Formula & Symmetry & Method & Maximum polar-mode LO frequency ω$_{LO}$ [cm^-1] \\
\hline
SiNF & #31 & r²SCAN and r²SCAN+rVV10 & 1159 \\
BaP10 & Cmc21 & DFT (r2SCAN) & 484 \\
CuFe$_{2}$(P$_{2}$O$_{7}$)$_{2}$ & #14 & r²SCAN+U and HSE06 & 1309 \\
TiMnIrSi & F-43m & DFT (r2SCAN) & 404 \\
CdZn$_{4}$Se$_{5}$ & #156 & DFT (r2SCAN) & 246 \\
KFeMo$_{2}$O$_{8}$ & #15 & r²SCAN+U and HSE06 & 981 \\
CuAlCr4S8 & F-43m & r²SCAN and HSE06 & 452 \\
ZnPtTeO$_{6}$ & #163 & DFT (r2SCAN) & 688 \\